r²SCAN+rVV10 predicts that the P21/c monoclinic phase of HfO2 with Y dopants on 12.5% of cation sites and Mo co-dopants on 6.25% (fully relaxed, single Hf26Y4Mo2O64 SQS) (remark: not checked against measurements) has a mean optical permittivity of 4.79. RPBE//rev-vdW-DF2 gives a chemisorbed H atom on acac-modified Mo(321) (ligand density 2.4 nm⁻²) (1.67 nm² cell, acac: acetylacetonate) (remark: the same calculation in rev-vdW-DF2 missed its lab check on clean surfaces) a formation energy (against H2(g)) of -0.62 eV. r²SCAN+rVV10 gives the etch step (*Ge)2(*GeH)GeCl + HF(g) → (*Ge)2GeClF + *GeH2 (HF breaking the Ge-Ge dimer bond) on dimerized Ge(100)-(2×1) with one terminal Ge-H bond per dimer atom (1.28 nm² surface cell) a zero-point correction to the activation barrier (from the adsorbed state) of -0.08 eV, a zero-point correction to the transition-state energy (relative to the separated reactants) of -0.02 eV, a zero-point correction to the adsorption energy before reaction of 0.06 eV and a zero-point correction to the reaction energy (from the separated reactants to the product) of 0.01 eV. dielectric-dependent range-separated hybrid r²SCAN gives a pair of substitutional C atoms on adjacent top and bottom S sites in freestanding monolayer 2H-WS2 a most stable charge with Fermi level in mid gap of -1 e, a highest stable charge of 1 e and a lowest stable charge of -2 e. HSE06 at r²SCAN's lattice gives a nearest-neighbor N_O–F_O pair in cubic scandium oxide (Ia-3, No. 206) (C1-symmetric defect with net charge -1) a mean distance from N to 3 Sc neighbours (for the defect's N) of 2.062 Å and a mean distance from F to 2 Sc neighbours (for the defect's F) of 2.138 Å. HSE06 gives platinum interstitial migration in wurtzite zinc oxide (path: the lowest for long-range travel within one plane, charge 0) (remark: not checked against measurements) a migration barrier of 1.38 eV. r2SCAN gives the point defect Ag_Zr in baddeleyite (zirconia) (total spin moment of 1 μB in the 0 charge state and 0 μB in the -1 charge state) (remark: one charge is never the lowest (negative U); the same atoms are lower as another defect; from an extrapolated curve; such values missed their lab check) a relaxation energy (charge 0, from the geometry of charge -1) of 0.94 eV and a Huang Rhys factor (charge 0, from the geometry of charge -1) of 24. HSE06 on r²SCAN geometries gives an In atom (bonded to 6 O; 3.49 Å from the defect) at an O vacancy (charge 0; the missing O was bonded to 3 In and 1 Zn; nearest metals In at 2.0 Å, In at 2.2 Å, In at 2.5 Å, Zn at 3.3 Å and In at 3.5 Å) in non-crystalline In-Zn oxide of metal composition In:Zn = 5:1 (remark: such values missed their lab check, which had only other elements; a learned potential made the glass; it may ionize in a larger cell) a quadrupole coupling C_Q of ¹¹⁵In of 299 MHz.